DFT results

Within PBEsol+DMFT, PdAuO₂ (R3̄m) (on the lattice of PdGaO2) (remark: doubtful: the result may have an error that comes from the set-up or the analysis) is found to have a mass enhancement of the quasiparticles of 1.017. Within PBEsol+DMFT, TiRu2PtAl2 (Cmmm) (remark: doubtful: differences from other cells or methods may come from unequal k-meshes, smearings or other settings) is found to have a mass enhancement of the quasiparticles of 1.082. TiHf₂ (Cmmm) was studied in PBEsol+DMFT (remark: doubtful: differences from other cells or methods may come from unequal k-meshes, smearings or other settings), where its mass enhancement of the quasiparticles equals 1.154.